Computed values

When a (112̄0) slab of Sc₃C₂F (space group #164) (film thickness 6.6 Å) is calculated with vdW-DF2 (remark: doubtful: it includes the strain energy of another functional's geometry), the surface formation energy is 2.0 J/m².

When the (100) surface of Ta2W2CN3 (space group Imm2) (7.3 Å film) is calculated with PET-OMat-S (machine-learned potential), the surface formation energy is 2.6 J/m².

We ran GGA-PBEsol on a (112̄0) slab of PbGeCSi (space group #156) (film thickness 7.6 Å) and found that its surface formation energy is 0.8 J/m².

When a (110) slab of RhPtAl₂ (space group #123) (film thickness 11.0 Å) is calculated with DFT-LDA, the surface formation energy is 1.6 J/m².

When the (010) surface of CaMgC4 (space group Cm) (5.5 Å film) is calculated with PET-OMAD-S (machine-learned potential), the surface formation energy is 0.6 J/m².

When a (100) slab of PtNiSi₂ (space group #31) (film thickness 7.0 Å) is calculated with GGA-PBE, the surface formation energy is 1.6 J/m².

When the (100) surface of WP2 (space group C2/m) (3.7 Å film) is calculated with optB88-vdW (remark: doubtful: it includes the strain energy of another functional's geometry), the surface formation energy is 1.7 J/m².

When a (010) slab of Li₂GaAlO₄ (space group #12) (film thickness 5.7 Å) is calculated with revPBE+D3(BJ), the surface formation energy is 2.4 J/m².

When a (112̄0) slab of rhombohedral LN (space group #161) (film thickness 7.7 Å) is calculated with MACE-MPA-0+D3(BJ) (machine-learned potential), the surface formation energy is 1.3 J/m².

When the (10-10) surface of ReRu (space group R-3m) (3.9 Å film) is calculated with GGA-PBEsol, the surface formation energy is 3.4 J/m².

When a (001) slab of niningerite (magnesium sulphide) (film thickness 15.7 Å) is calculated with PW91 (remark: doubtful: it includes the strain energy of another functional's geometry), the surface formation energy is 0.4 J/m².

When a (010) slab of HfTi₃N₂ (space group #38) (film thickness 13.9 Å) is calculated with GGA-PBE (remark: doubtful: it includes the strain energy of another functional's geometry), the surface formation energy is 2.2 J/m².